Simulation summary

cubic Laves phase YCo2 (Fd-3m, cubic) / PBEsol+DMFT / max. long-lived d moment (PM state): 0.397 μ_B / largest unscreened (instantaneous) d-shell local moment: 1.507 μ_B
cubic Mn3ZnC (Pm-3m, cubic), phosphorus-for-carbon substitution, dopant: P, 25% / PBEsol+DMFT / max. long-lived d moment (PM state): 1.986 μ_B / largest unscreened (instantaneous) d-shell local moment: 2.660 μ_B
rhombohedral Sc3MnS6 (R3, rhombohedral) / PBEsol+DMFT (remark: doubtful: the run may have ended in a false, metastable or unconverged electronic or spin state) / max. long-lived d moment (PM state): 4.019 μ_B / largest unscreened (instantaneous) d-shell local moment: 4.130 μ_B
cubic MnPdNi4 (F-43m, cubic) / PBEsol+DMFT / max. long-lived d moment (PM state): 3.794 μ_B / largest unscreened (instantaneous) d-shell local moment: 3.906 μ_B
tetragonal ScMnFe2C (P4/mmm, tetragonal), neutral interstitial hydrogen, supercell of 40 atoms / PBEsol+DMFT / max. long-lived d moment (PM state): 1.334 μ_B / largest unscreened (instantaneous) d-shell local moment: 2.235 μ_B
orthorhombic Fe3Co (Cmmm, orthorhombic), neutral cobalt vacancy, supercell of 32 atoms / PBEsol+DMFT / max. long-lived d moment (PM state): 2.251 μ_B / largest unscreened (instantaneous) d-shell local moment: 2.606 μ_B
TaMnNiRh5 (Pmmm) / PBEsol+DMFT / max. long-lived d moment (PM state): 3.734 μ_B / largest unscreened (instantaneous) d-shell local moment: 3.880 μ_B
rhombohedral MgNi4O8 (R-3m, rhombohedral) / PBEsol+DMFT (remark: not the ground state) / max. long-lived d moment (PM state): 1.813 μ_B / largest unscreened (instantaneous) d-shell local moment: 1.868 μ_B
AlB2-type NbB2 (P6/mmm), N substituting for B, 1 in 16 / PBEsol+DMFT / max. long-lived d moment (PM state): 0.113 μ_B / largest unscreened (instantaneous) d-shell local moment: 1.682 μ_B
hexagonal Ba2NiAuAs2 (P-6m2, hexagonal), neutral nickel vacancy, supercell of 24 atoms / PBEsol+DMFT / max. long-lived d moment (PM state): 0.167 μ_B / largest unscreened (instantaneous) d-shell local moment: 0.961 μ_B
CrB-type MnB, carbon-for-boron substitution, dopant: C, 12.5% / PBEsol+DMFT / max. long-lived d moment (PM state): 1.167 μ_B / largest unscreened (instantaneous) d-shell local moment: 2.191 μ_B
Hf3VCN3 (Amm2), neutral V-on-Hf antisite (next to 1 C and 5 N), 32-atom cell / PBEsol+DMFT / max. long-lived d moment (PM state): 1.986 μ_B / largest unscreened (instantaneous) d-shell local moment: 2.463 μ_B
orthorhombic FeAgPd5Cu2 (Fmm2, orthorhombic) / PBEsol+DMFT / max. long-lived d moment (PM state): 2.943 μ_B / largest unscreened (instantaneous) d-shell local moment: 3.048 μ_B
monoclinic Y4CoCuS2 (Pm, monoclinic) / PBEsol+DMFT / max. long-lived d moment (PM state): 0.287 μ_B / largest unscreened (instantaneous) d-shell local moment: 1.464 μ_B / effective mass enhancement: 1.161
MoVS3Te (P-6m2), neutral S vacancy (site 3 of 3), 36-atom cell / PBEsol+DMFT / max. long-lived d moment (PM state): 0.821 μ_B / largest unscreened (instantaneous) d-shell local moment: 1.940 μ_B
cubic Co4InO8 (F-43m, cubic), (001) facet, 4.1 Å slab / PBEsol+DMFT / max. long-lived d moment (PM state): 0.935 μ_B / largest unscreened (instantaneous) d-shell local moment: 1.595 μ_B / effective mass enhancement: 2.792
rhombohedral Ti3Nb3Pt2 (R32, rhombohedral) / PBEsol+DMFT / max. long-lived d moment (PM state): 0.112 μ_B / largest unscreened (instantaneous) d-shell local moment: 1.751 μ_B / effective mass enhancement: 1.125
SrRh2O6 (P-31m) / PBEsol+DMFT / max. long-lived d moment (PM state): 0.460 μ_B / largest unscreened (instantaneous) d-shell local moment: 1.539 μ_B / effective mass enhancement: 1.328
tetragonal IrNi3 (P4/mmm, tetragonal) / PBEsol+DMFT / max. long-lived d moment (PM state): 0.350 μ_B / largest unscreened (instantaneous) d-shell local moment: 1.056 μ_B / effective mass enhancement: 1.812
tetragonal Fe2B (I4/mcm, tetragonal) / PBEsol+DMFT / max. long-lived d moment (PM state): 1.070 μ_B / largest unscreened (instantaneous) d-shell local moment: 2.022 μ_B
monoclinic BaSrRu2Te2O12 (C2, monoclinic) / PBEsol+DMFT / max. long-lived d moment (PM state): 1.713 μ_B / largest unscreened (instantaneous) d-shell local moment: 2.069 μ_B
rhombohedral ZrNb4VN6 (R3, rhombohedral), neutral niobium on the zirconium site, supercell of 48 atoms / PBEsol+DMFT / max. long-lived d moment (PM state): 0.369 μ_B / largest unscreened (instantaneous) d-shell local moment: 1.720 μ_B
monoclinic Co8Pt3 (C2/m, monoclinic) / PBEsol+DMFT / max. long-lived d moment (PM state): 1.109 μ_B / largest unscreened (instantaneous) d-shell local moment: 1.740 μ_B / effective mass enhancement: 2.776
L12 FePd3 (Pm-3m, cubic), tantalum-for-palladium substitution, 1-in-24 replacement / PBEsol+DMFT / max. long-lived d moment (PM state): 2.932 μ_B / largest unscreened (instantaneous) d-shell local moment: 3.042 μ_B
tetragonal BaFeCoP2 (I-4m2, tetragonal), (100) facet, 5.6 Å slab / PBEsol+DMFT / max. long-lived d moment (PM state): 1.408 μ_B / largest unscreened (instantaneous) d-shell local moment: 2.059 μ_B / effective mass enhancement: 2.331
orthorhombic Re3Fe3Ga2 (Pmmm, orthorhombic) / PBEsol+DMFT / max. long-lived d moment (PM state): 2.221 μ_B / largest unscreened (instantaneous) d-shell local moment: 2.552 μ_B
Pt2Ni5 (C2/m), (001) surface, 5.7 Å film / PBEsol+DMFT / max. long-lived d moment (PM state): 0.762 μ_B / largest unscreened (instantaneous) d-shell local moment: 1.062 μ_B / effective mass enhancement: 3.105
TiSiSb (P4/nmm) / PBEsol+DMFT / max. long-lived d moment (PM state): 0.119 μ_B / largest unscreened (instantaneous) d-shell local moment: 1.645 μ_B / effective mass enhancement: 1.114
Sc3MnN (R-3c) / PBEsol+DMFT / max. long-lived d moment (PM state): 3.115 μ_B / largest unscreened (instantaneous) d-shell local moment: 3.352 μ_B
L12 TiAl3 (Pm-3m, cubic) / PBEsol+DMFT / max. long-lived d moment (PM state): 0.172 μ_B / largest unscreened (instantaneous) d-shell local moment: 1.655 μ_B
monoclinic TiBr2 (C2/m, monoclinic) / PBEsol+DMFT / max. long-lived d moment (PM state): 0.271 μ_B / largest unscreened (instantaneous) d-shell local moment: 1.614 μ_B
Mn3Si (Pmmn), (100) surface, 8.2 Å film / PBEsol+DMFT / max. long-lived d moment (PM state): 1.866 μ_B / largest unscreened (instantaneous) d-shell local moment: 2.656 μ_B / effective mass enhancement: 3.021